Calculated properties

crystal & space group & system & theory & result \\
\hline
Sc$_3$S$_2$ & R$\bar{3}$m, rhombohedral & - & r²SCAN+rVV10, from the Fermi surface & mean intraband plasma frequency 2.63 eV \\
AgCoF$_6$ & P$\bar{1}$, triclinic & temperature: 550 & r²SCAN+U & r2SCAN+U BTE 4ph share of heat-carrying phonon scattering at T = 550 K 26.3 %; r2SCAN+U BTE phonon MFP at 50% thermal conductivity accumulation at 550 K 7.2 nm \\